Calculated properties

DD-RSH-CAM predicts that Ag(Al) in CuAu-ordered GaAlAs2 (atomically ordered alloy) (remark: this charge state isn't settled) has a nearest-neighbor Ag-As distance (charge state +1) of 2.57 Å, a distance of the Ag atom from the lattice site, charge +1 of 0.03 Å, a nearest-neighbor Ag-As distance (charge state 0) of 2.52 Å, a distance of the Ag atom from the lattice site, charge 0 of 0.06 Å, a nearest-neighbor Ag-As distance (charge state -1) of 2.53 Å and a distance of the Ag atom from the lattice site, charge -1 of 0.01 Å.